O adsorbed on Cu(111) (oxygen overlayer of 5.9 atoms/nm² (3 per cell), most loosely bound atom at its most stable binding site, others left adsorbed) was studied in rev-vdW-DF2, where its largest displacement of a host atom (in the cell, from all its O atoms together) equals 1.06 Å and its strain energy of the host lattice (in the cell, from all its O atoms together) equals 1.02 eV. an adsorbed F atom on NiSi(111) with mixed Ni–Si termination (axes b < a < c, 1.3 F atoms/nm², most stable site) was studied in rev-vdW-DF2, where its largest displacement of a host atom equals 0.07 Å and its strain energy of the host lattice equals 0.05 eV. H adsorbed on W(110) (hydrogen overlayer of 15.8 atoms/nm² (9 per cell), most loosely bound atom at its most stable binding site, others left adsorbed) was studied in rev-vdW-DF2, where its largest displacement of a host atom (in the cell, from all its H atoms together) equals 0.12 Å and its strain energy of the host lattice (in the cell, from all its H atoms together) equals 0.31 eV. Within rev-vdW-DF2, the transition state for diffusion of O into the Ni-terminated δ-Ni2Si(100) surface (axes b < a < c, the most weakly bound atom of an adsorbed layer of 5.7 O atoms/nm² (3 per cell), with the others left on the surface, between its most stable site up to 2.15 Å deep and that 2.15 to 4.3 Å deep) (remark: a whole plane shifted sideways, so it may depend on the slab's size) is found to have a largest displacement of a host atom (in the cell, from all its O atoms together) of 1.04 Å and a strain energy of the host lattice (in the cell, from all its O atoms together) of 3.24 eV. Within rev-vdW-DF2, atomic Cl on the stepped Mo(321) surface (1.8 Cl atoms per nm², energetically preferred site) is found to have a largest displacement of a host atom of 0.11 Å and a strain energy of the host lattice of 0.11 eV. Within rev-vdW-DF2, subsurface interstitial O under the Si-terminated Mo3Si(110) surface (1.5 O atoms/nm², most stable site 2.15 to 4.3 Å deep) is found to have a largest displacement of a host atom of 0.43 Å and a strain energy of the host lattice of 1.37 eV. the transition state for inward diffusion of F at IrAl(110) with mixed Al/Ir termination (2.0 × 10¹⁴ F atoms/cm², between the preferred subsurface site in the top 2.15 Å and the preferred site 2.15–4.3 Å deep) was studied in rev-vdW-DF2, where its largest displacement of a host atom equals 0.45 Å and its strain energy of the host lattice equals 2.72 eV. the activated complex for nitrogen diffusion into the (111) face of iridium (5.2 at./nm² of adsorbed N (3 per simulation cell), path linking the weakest-bound atom's most stable surface and subsurface (to 2.15 Å depth) sites, others as surface spectators) was studied in rev-vdW-DF2, where its largest displacement of a host atom (in the cell, from all its N atoms together) equals 0.57 Å and its strain energy of the host lattice (in the cell, from all its N atoms together) equals 2.31 eV.